DFT results

Crystal	System	Functional	Remark	Result
HfO2(001) (monoclinic, clean surface)	surface Hf atom (bonded to 6 O; 0.9 Å below the adsorbate-free surface's top heavy atom) beside reacted Si2H6 (split into H5Si2 (on Hf and O) and H (on Hf)), surface coverage 0.95 nm⁻²	r2SCAN on r2SCAN+rVV10 geometries	the surface is metastable, as it has a lower form; other products may be lower	Bader charge on Hf in the ground state 2.63 e; Bader charge of Hf with the core hole (hole charge included) 2.77 e
α-cristobalite SiO2(101) with 4.9 NH2 per nm²	Hf atom (bonded to 4 Cl, and to N and O of the surface) of intact adsorbed HfCl4, coverage 0.61 per nm²	r2SCAN on r2SCAN+rVV10 geometries	one of several forms of this termination; the surface is metastable, as it has a lower form	Bader charge on Hf in the ground state 2.42 e; Bader charge of Hf with the core hole (hole charge included) 2.42 e; Bader electrons gained by the adsorbate upon core-hole creation (overestimates the charge transfer) 0.21